{"formula": "Sn2GeTe3", "sg": "P-3m1", "xc": "MS2", "V/N [Å³/atom]": 29.1}
{"formula": "ordered Sr0.5Ca0.5HfO3", "sg": "I-42m", "case": "-3.6% isotropic strain within the (001) plane", "xc": "HSE06@PBE", "calculated minimum vertical band gap [eV]": 6.019}
{"formula": "Hf2NbTiO8", "sg": "P-4m2", "xc": "DFT-PBE", "remark": "doubtful", "density of electronic states g(E) within roughly 0.4 eV on either side of the Fermi level [states/eV per atom]": 0.307, "DOS spin polarization near E_F [%]": 36.03, "largest on-site spin moment [μ_B]": 0.394}
{"formula": "Mo2S3Te", "case": "sheet", "xc": "DFT-HSE06", "remark": "doubtful", "valence band maximum below the vacuum level [eV]": 5.42}
{"formula": "Na2KCrF6", "sg": "Fm-3m", "xc": "DFT-PBEsol", "largest on-site spin moment [μ_B]": 2.789}
{"formula": "MgAgAs-type hafnium nickel tin", "case": "-4.5% uniaxial strain parallel to [111]", "xc": "DFT-r2SCAN", "remark": "without LO-TO splitting", "highest phonon wavenumber at q = 0 (without LO–TO splitting) [1/cm]": 260}
{"formula": "germanium nitride", "sg": "I-43d", "xc": "HSE06@PBE", "calculated band gap [eV]": 3.32}
{"formula": "Ba3BPO3", "sg": "P6_3/mmc", "case": "-1% isotropic strain within the (0001) plane", "xc": "DFT-PBEsol", "energy difference ΔE with respect to the unstrained lattice [meV/atom]": 2.007, "mean biaxial stress (tension positive) [GPa]": -1.389}